| compound | space group | case | theory | remark | formation energy [eV] |
|---|---|---|---|---|---|
| α-quartz germanium dioxide | P3221, trigonal | neutral native oxygen interstitial, supercell size: 27 atoms, chemical potential limit: Ge-rich | DFT (PBEsol) | - | 4.20 |
| potassium zirconate (K2ZrO3) | Pnma, orthorhombic | neutral native oxygen interstitial, 24-atom supercell, elemental reference states | DFT (PBEsol) | - | 0.06 |
| scandium aluminate (ScAlO3) | R-3, rhombohedral | neutral vacant scandium site, 40-atom supercell, elemental reference states | DFT (r2SCAN) | doubtful: it includes the strain energy of another functional's geometry | 13.36 |
| SnGe2Si7 | Cm | neutral F interstitial, 30-atom cell, from the pure elements | DFT (PBEsol) | doubtful: it includes the strain energy of another functional's geometry | -1.87 |
| Bi5SbTe9 | - | neutral vacant tellurium site (site 7 of 9) in a sheet, 30-atom supercell, elemental reference states | DFT (r2SCAN) | - | 1.56 |
| NiSiV | F-43m, cubic | neutral nickel antisite on the silicon site, 24-atom supercell, elemental reference states | DFT (PBEsol) | - | 0.92 |
| S3SeSnTi | P3m1, trigonal | neutral titanium antisite on the tin site, 24-atom supercell, elemental reference states | rev-vdW-DF2 | doubtful: it includes the strain energy of another functional's geometry | -2.88 |
| SnC | P63mc | neutral Sn vacancy (site 2 of 2), under +0.8% of biaxial strain in the (0001) plane, 32-atom cell, Sn-rich | DFT (PBEsol) | - | 6.21 |
| AlGa2Sb3 | P3m1, trigonal | neutral gallium antisite on the antimony site (site 1 of 6), 36-atom supercell, elemental reference states | PET-OMat-S (machine-learned potential) | - | 0.99 |
| SnSi5 | P3m1 | neutral Si vacancy (site 2 of 5), 24-atom cell, Sn-rich | SCAN | doubtful: it includes the strain energy of another functional's geometry | 3.71 |
| Ag6InSn | P4/mmm | neutral Ag vacancy (next to 8 Ag and 4 Sn), 32-atom cell, from the pure elements | PET-MAD-S 1.6 (machine-learned potential) | - | 0.42 |
| NbW2MoSe8 | Pmm2 | neutral Se-on-W antisite (site 2 of 2), 24-atom cell, from the pure elements | rSCAN | doubtful: it includes the strain energy of another functional's geometry | 5.45 |
| MgO2Zn | P3m1, trigonal | neutral vacant magnesium site (site 1 of 3), 48-atom supercell, elemental reference states | DFT (PBEsol) | - | 7.67 |
| InN2Y | P4/mmm, tetragonal | neutral native yttrium interstitial, 32-atom supercell, elemental reference states | DFT (PBE) | doubtful | 2.21 |
| NaLiNb2O6 | R3 | neutral Nb-on-Li antisite, 40-atom cell, from the pure elements | MACE-MPA-0 (machine-learned potential) | - | 1.30 |
| HfMgO8Ta2 | C2, monoclinic | neutral native hafnium interstitial, 24-atom supercell, elemental reference states | PW91 | doubtful: it includes the strain energy of another functional's geometry | 3.11 |
| Al6BGaP8 | I-4m2, tetragonal | neutral boron antisite on the phosphorus site (next to 3 Al and 1 Ga), 32-atom supercell, elemental reference states | r2SCAN+D4 | doubtful: it includes the strain energy of another functional's geometry | 3.84 |
| trigonal selenium | P3121, trigonal | neutral native selenium interstitial, 27-atom supercell, elemental reference states | PBE+D3(BJ) | - | 2.17 |
| MoTe4W | P-3m1, trigonal | neutral native tungsten interstitial, 36-atom supercell, elemental reference states | rev-vdW-DF2 | - | 3.01 |
| 6H-silicon carbide | P63mc, hexagonal | neutral native silicon interstitial, supercell size: 48 atoms, chemical potential limit: C-rich | LAK | doubtful: it includes the strain energy of another functional's geometry | 11.36 |
| InN3ScY | Imm2, orthorhombic | neutral vacant scandium site, 30-atom supercell, elemental reference states | DFT (r2SCAN) | - | 9.33 |
| Bi2Tl | P6/mmm, hexagonal | neutral bismuth antisite on the thallium site, supercell size: 36 atoms, chemical potential limit: Bi-rich | PBE+D3(BJ) | doubtful: it includes the strain energy of another functional's geometry | 0.50 |
| cubic barium zirconate | - | neutral native zirconium interstitial, 40-atom supercell, elemental reference states | DFT (PBEsol) | doubtful | 6.33 |
| HfSSe | P3m1, trigonal | neutral vacant selenium site (site 2 of 3), 36-atom supercell, elemental reference states | MACE-MPA-0+D3(BJ) (machine-learned potential) | - | 3.25 |
| NbO5Ta | Immm, orthorhombic | neutral vacant oxygen site (site 1 of 5), 42-atom supercell, elemental reference states | SevenNet-l3i5 (machine-learned potential) | - | 4.18 |
| hafnium(IV) nitride (Hf3N4) | I-43d, cubic | neutral vacant nitrogen site, supercell size: 28 atoms, chemical potential limit: N-rich | DFT (PBEsol) | - | 4.44 |
| S5TeW3 | - | neutral vacant tungsten site (next to 5 S and 1 Te) in a sheet, 27-atom supercell, elemental reference states | PET-OMat-S (machine-learned potential) | - | 4.99 |
| body-centered cubic lithium | - | neutral interstitial hydrogen, 54-atom supercell, elemental reference states | DFT (PBEsol) | - | -0.61 |
| Al2N5Sc3 | R-3m, rhombohedral | neutral vacant aluminum site, 40-atom supercell, elemental reference states | DFT (PBEsol) | - | 8.26 |
| Y2TaNbO8 | C2 | neutral Nb-on-Y antisite (site 2 of 2), 24-atom cell, from the pure elements | SevenNet-0 (machine-learned potential) | - | 5.36 |
| Mg2O3Zn | P2/m, monoclinic | neutral vacant oxygen site (site 4 of 4), 48-atom supercell, elemental reference states | DFT (r2SCAN) | - | 6.20 |
| C49 zirconium disilicide | - | neutral native zirconium interstitial, supercell size: 30 atoms, chemical potential limit: Si-rich | SevenNet-l3i5 (machine-learned potential) | - | 4.61 |